Within PET-OMAD-S (machine-learned potential), TaNb3S10 [P1] is found to have a ΔEf of -0.75 eV atom⁻¹.
Ni2Zn2Ge [P-3m1] was studied in DFT (r2SCAN), where its ΔEf equals -0.22 eV atom⁻¹.